{"compound": "CsRbKCrF6", "space_group": "F-43m", "method": "PBEsol+U", "remark": "doubtful: the cell and its end members may not have kept one structure", "ΔH_mix relative to Cs2KCrF6 (Fm-3m) and Rb2KCrF6 (Fm-3m) [meV/atom]": 1.226}